r2SCAN, from the optical spectrum gives PtAu3Al8 (Pm-3m) a plasma energy of the free electrons of 7.45 eV.

PBEsol, from the optical spectrum predicts that LiMg4Sn2 (P4/mmm) (wavelength: 250, thickness: 10) has a plasma energy of the free electrons of 4.79 eV.

r2SCAN, from the optical spectrum predicts that NaSrNiGe (Cmcm) has a plasma energy of the free electrons of 2.83 eV.

r2SCAN+rVV10, from the optical spectrum predicts that CsHg2 (Imma) has a plasma energy of the free electrons of 2.78 eV.

r2SCAN, from the optical spectrum gives WCoB (Pnma) a plasma energy of the free electrons of 1.95 eV.

PBEsol, from the optical spectrum predicts that BaDyS2 (Fd-3m) (wavelength: 555, thickness: 200) has a plasma energy of the free electrons of 4.27 eV.

r2SCAN, from the optical spectrum gives Mo2CoB2 (Immm) a plasma energy of the free electrons of 4.25 eV.

r2SCAN, from the optical spectrum gives SrCaCu4Si4 (P4/mmm) a plasma energy of the free electrons of 5.68 eV.

r2SCAN, from the optical spectrum predicts that CaScMg6B4 (P3m1) has a plasma energy of the free electrons of 4.33 eV.

PBEsol, from the optical spectrum gives Pd3CuIn2 (P-3m1) (wavelength: 633, thickness: 10) a plasma energy of the free electrons of 7.29 eV.

PBE, from the optical spectrum predicts that AcSiBr (P-3m1) (wavelength: 633, thickness: 10) has a plasma energy of the free electrons of 3.42 eV.

r2SCAN, from the optical spectrum gives CaSb2 (P2_1/m) a plasma energy of the free electrons of 1.88 eV.

r2SCAN, from the optical spectrum predicts that TlGaSe (P-3m1) has a plasma energy of the free electrons of 2.93 eV.

r2SCAN, from the optical spectrum gives ZrRu3C (Pm-3m) a plasma energy of the free electrons of 4.19 eV.

PBE, from the optical spectrum predicts that Pd2Sn (P63/mmc) (wavelength: 633, thickness: 10) has a plasma energy of the free electrons of 6.07 eV.

r2SCAN, from the optical spectrum predicts that KW2O6 (P4/m) (wavelength: 633, thickness: 10) has a plasma energy of the free electrons of 3.37 eV.

r2SCAN, from the optical spectrum gives Li2MgIn (Fm-3m) a plasma energy of the free electrons of 6.72 eV.

PBEsol, from the optical spectrum gives Li5Mg3Pd5Ge5 (R3m) (wavelength: 532, thickness: 10) a plasma energy of the free electrons of 6.09 eV.

r2SCAN+rVV10, from the optical spectrum gives Hf3TiC2Cl4 (P3m1) a plasma energy of the free electrons of 2.54 eV.

r2SCAN, from the optical spectrum gives Mg5HgGa3Al (P4mm) a plasma energy of the free electrons of 8.52 eV.

r2SCAN+rVV10, from the optical spectrum predicts that CaBeGe (P4/nmm) has a plasma energy of the free electrons of 1.99 eV.

r2SCAN, from the optical spectrum predicts that PdAgZn2 (Fm-3m) has a plasma energy of the free electrons of 9.03 eV.

r2SCAN, from the optical spectrum predicts that Li9Cu5Si5 (R3m) has a plasma energy of the free electrons of 5.62 eV.

r2SCAN, from the optical spectrum gives ScPtSi (Pnma) a plasma energy of the free electrons of 3.89 eV.